DFT results

1. MnVBO4 (Pnma): r2SCAN formation enthalpy -2.43 eV/atom
2. Ti2TaB6 (R-3m): r2SCAN formation enthalpy -1.01 eV/atom
3. α-cesium chromium triiodide: PBE formation enthalpy -0.81 eV/atom
4. VRu3 (P63/mmc): r2SCAN formation enthalpy -0.12 eV/atom
5. BrMn2N (I-42d): r2SCAN formation enthalpy -0.67 eV/atom
6. Au2Ca6Pb (Immm): r2SCAN formation enthalpy -0.63 eV/atom
7. F6O2RuV (Pc): r2SCAN+U formation enthalpy -2.21 eV/atom
8. Pb3Bi (Pmm2): r2SCAN formation enthalpy 0.04 eV/atom
9. CuO6Sc2Ti (P2_1/c): r2SCAN+U formation enthalpy -3.07 eV/atom
10. La2CrO6 (Ccce): r2SCAN formation enthalpy -3.02 eV/atom
11. Fe3O6V (P1): r2SCAN+U formation enthalpy -1.86 eV/atom
12. Ba2Co2O5 (P4/mmm): r2SCAN+U formation enthalpy -1.96 eV/atom